Simulation summary

amorphous Ga-Zn oxide (Ga:Zn = 5:1), Zn atom (neighbours O at 1.93, 1.93, 2.06 and 2.15 Å; nearest metal Ga at 3.09 Å; 2.27 Å from the defect) at an O vacancy (charge +2; the missing O was bonded to 3 Ga and 1 Zn; nearest metals Zn at 2.3 Å, Ga at 2.4 Å, Ga at 2.5 Å, Ga at 2.6 Å and Ga at 3.2 Å) by HSE06 on r2SCAN geometries (remark: such values missed their lab check; a learned potential made the glass; includes a lasting rearrangement of the glass) → zinc-67 quadrupolar coupling C_Q -27.4 MHz, asymmetry parameter η of the electric field gradient tensor 0.43
hexagonal Zr (zirconium) [P63/mmc], Cr dissolved by r2SCAN meta-GGA (remark: this method missed its lab check on differences between solutes) → equilibrium E_a for diffusion via vacancies, from the ground-state site 3.06 eV
polar orthorhombic (Pca21) HfO2 with Gd on 6.25% of the cation sites and compensating vacancies on 1.56% of the O sites, ε = 0% (biaxial), (111) film, Hf30Gd2O63 SQS supercell, uniform P reversal along the tetragonal-mediated path by HSE06 on r2SCAN+rVV10 geometries (remark: not checked against measurements; the tetragonal structure is distorted) → energy barrier to polarisation reversal, ΔE_b 53.6 meV per formula unit
a shorted capacitor of polar (Pca21) Hf0.5Zr0.5O2 (111) between Pt(111) electrodes, 10 cation planes thick, ordered alloy, fcc Pt strained to fit the film, abrupt single-domain model, polarization counted from cubic fluorite by LDA on r2SCAN+rVV10 geometries (remark: the same calculation in r2SCAN+rVV10 missed its lab check; an electrode reconstructed; includes any change in the interface's bonding) → Φ_n(P away from electrode) − Φ_n(P toward electrode) 0.03 eV
monoclinic Al7 B1 N8 [Cm], Bi on the B site (Bi_B), chemically ordered alloy by HSE06 hybrid DFT (remark: this charge state isn't settled) → closest bismuth–nitrogen distance, charge state +2 2.08 Å, Bi displacement from the ideal lattice site, charge state +2 0.08 Å, closest bismuth–nitrogen distance, charge state +1 2.18 Å, Bi displacement from the ideal lattice site, charge state +1 0.11 Å, closest bismuth–nitrogen distance, charge state 0 2.24 Å, Bi displacement from the ideal lattice site, charge state 0 0.12 Å
a free-standing (100) film of 6 cation layers cut from polar orthorhombic (Pca21) ZrO2, polar axis c, 1×2 cell, bare, doped with 2 Dy for Zr and 1 O vacancy per 51 Å² cell, dopants in the outermost cation layer by PBEsol on r2SCAN+rVV10 geometries (remark: the same calculation in r2SCAN+rVV10 missed its lab check; the doped film is only metastable; the doped film is only metastable with the dopants in the middle; includes a rearrangement of a face with the dopants in the middle) → ΔE_seg(Dy) relative to the middle of the film, < 0 if favorable -0.361 eV per Dy
diamond cubic elemental silicon, C on a lattice site complexed with interstitial F (C_Si–F_i), net magnetization 0 μB (q = +1), 1 μB (q = 0) by r2SCAN meta-GGA (remark: one charge is never the lowest (negative U); such energies were too low in their lab check) → vertical absorption energy for exciting an electron from the defect at charge 0 to the conduction band 0.26 eV, E_em for hole capture at q = 0 (vertical, if radiative) 0.51 eV
polar Pca2₁ ZrO2 with cation-site fractions of 6.25% Mg and 6.25% Mo, fully relaxed, single Zr28Mg2Mo2O64 SQS by DFT (PBEsol) (remark: not checked against measurements) → theoretical bandgap energy (counting any defect levels) 1.97 eV